Computed values

| formula | space group | case | method | remark | result | lab value |
|---|---|---|---|---|---|---|
| orthorhombic Nb$_{6}$Mo$_{5}$Ru intermetallic | Immm | - | r²SCAN | - | density of states N(E) averaged over approximately E$_{F}$ ± 0.4 eV 0.579 states/eV per atom | - |
| bcc tantalum(311) surface | - | 4.5 Å slab | vdW-DF2 | - | work function 4.21 eV | Ta (Im-3m): work function 4 eV (polycrystal, outgassed and annealed at high temperature in high vacuum) |
| trigonal NiAl$_{5}$ intermetallic | P$\bar{3}$m1 | (10$\bar{1}$0) face, 7.3 Å slab | MACE-MPA-0 (machine-learned potential) | - | specific surface energy 1.01 J m⁻² | - |
| orthorhombic BaSrZn$_{4}$AlSn$_{3}$ | I2$_{1}$2$_{1}$2$_{1}$ | - | optB88-vdW | doubtful: it includes the strain energy of another functional's geometry | ΔE$_{f}$ -0.40 eV per atom | - |
| tetragonal NaBaAgSnSe$_{4}$ | I$\bar{4}$ | - | r2SCAN+SOC | - | m$_{e}$* 0.26 m0 | - |
| triclinic K$_{2}$H$_{4}$CdCr$_{2}$O$_{10}$ | P$\bar{1}$ | $\mathrm{Cs_{K}}$, 25% Cs doping | HSE06 | - | a 5.961 Å; length of lattice vector b 6.663 Å; unit-cell parameter c 7.862 Å; mean dopant-site bond length (CN = 9) 3.050 Å; ΔV$_{atom}$/V$_{atom}$ 3.556 % | - |
| rhombohedral cesium scandium sulfide CsScS$_{2}$ | R$\bar{3}$m | $\mathrm{Sc_{i}}^{0}$, 28-atom host supercell | PBEsol | doubtful: the moment doesn't fit the electron count, so bands are partly filled on this k-mesh | net spin magnetization integrated over the cell 1.222 μ_B; maximum local spin moment 0.245 μ_B | - |
| monoclinic calcium zinc oxide Ca$_{5}$ZnO$_{6}$(010) surface | C2/m | 14.9 Å slab | LDA | doubtful: it includes the strain energy of another functional's geometry | specific surface energy 1.62 J m⁻² | - |
| ZrNiCuAl | P-3m1 | neutral Ni vacancy, 32-atom cell, from the pure elements | PET-OMat-S (machine-learned potential) | - | formation energy E$_{f}$ 1.83 eV | - |
| tetragonal MnFe$_{2}$PtNi$_{2}$ intermetallic | P4mm | (110) face, 5.6 Å slab | PBEsol | not the ground state | specific surface energy 2.38 J m⁻² | - |
| orthorhombic barium orthosilicate | Pnma | - | LDA | doubtful: it includes the strain energy of another functional's geometry | ΔE$_{f}$ -3.34 eV per atom | formation enthalpy -2284.9 kJ/mol, or -3.383 eV/atom (298 K) |
| monoclinic iron cobalt phosphide Fe$_{3}$CoP$_{4}$ | Pm | $\mathrm{Pt_{Co}}$, site fraction 1/4 | PBEsol | - | ΔE$_{sub}$ 0.96 eV | - |
| tetragonal Sc$_{3}$PdAg$_{2}$ intermetallic | P4/mmm | (101) face, 9.5 Å slab | PBEsol | - | work function 3.52 eV | - |
| tetragonal Nb$_{3}$WMo$_{4}$ intermetallic | P4/mmm | - | optB88-vdW | - | density of states N(E) averaged over approximately E$_{F}$ ± 0.4 eV 0.592 states/eV per atom | - |
| tetragonal niobium palladium arsenide Nb$_{5}$Pd$_{4}$As$_{4}$ | I4/m | - | PBEsol | - | density of states N(E) averaged over approximately E$_{F}$ ± 0.4 eV 0.508 states/eV per atom | - |
| Mn5Si3-type Y$_{5}$Si$_{3}$ | - | $\mathrm{Pb_{Si}}$, site fraction 1/12 | PBEsol | - | ΔE$_{sub}$ 0.53 eV | - |
| orthorhombic barium copper phosphide BaCu$_{2}$P$_{4}$(010) surface | Fddd | 5.0 Å slab | PBEsol | - | specific surface energy 0.76 J m⁻² | - |
| tetragonal molybdenum boride Mo$_{3}$B$_{2}$ | P4/mbm | - | WC | - | density of states N(E) averaged over approximately E$_{F}$ ± 0.4 eV 0.516 states/eV per atom | - |
| orthorhombic Ca$_{2}$NiCuSn$_{4}$ intermetallic | Amm2 | (010) face, 8.7 Å slab | BEEF-vdW | doubtful: it includes the strain energy of another functional's geometry | specific surface energy 0.65 J m⁻² | - |
| monoclinic Sc$_{2}$NO(001) surface | C2/c | 6.7 Å slab | r2SCAN+D3(BJ) | - | work function 1.84 eV | - |
| trigonal Y$_{3}$As$_{2}$Bi(10$\bar{1}$0) surface | P$\bar{3}$m1 | 7.2 Å slab | r2SCAN+SOC | - | calculated minimum direct energy gap 0.460 eV | - |
| orthorhombic Fe$_{5}$PtPdNi$_{3}$ intermetallic | Amm2 | (010) face, 5.4 Å slab | BLYP | - | work function 4.22 eV | - |
| monoclinic manganese tin oxide Mn$_{2}$Sn$_{3}$O$_{8}$ | C2/m | - | HSE06 | - | ΔE$_{f}$ -1.71 eV per atom | - |
| orthorhombic In$_{2}$BPAs$_{2}$(010) surface | Imm2 | 7.8 Å slab | PBEsol | - | density of states N(E) averaged over approximately E$_{F}$ ± 0.2 eV 0.214 states/eV per atom | - |